DFT results

Task: estimate the HISS result for the hydrogen-fluorine pair (H_i–F_O) in alpha-quartz silica (net spin moment: 1 μB for charge +1, 0 μB for charge 0) (remark: one charge is never the lowest (negative U); one vibration describes it poorly; from an extrapolated curve; such values missed their lab check).
Answer: Huang-Rhys parameter for charge state +1, from the relaxed geometry of charge state 0 44

Task: estimate the DD-r²SCAN result for the silicon-silicon pair (Si_Hf–Si_Hf) in monoclinic hafnium oxide in P21/c (total magnetic moment 0 μB for q = -2 and 1 μB for q = -3, metastable configuration at q = -2) (remark: a lower electronic state was found; one charge is never the lowest (negative U); the pair isn't bound at some charges; one vibration describes it poorly; such values missed their lab check).
Answer: Huang-Rhys parameter for charge state -2, from the relaxed geometry of charge state -3 52, energy of the effective phonon mode at charge -2, 1D configuration coordinate for the -2/-3 transition 43 meV and energy of the effective phonon mode at charge -3, 1D configuration coordinate for the -2/-3 transition 32 meV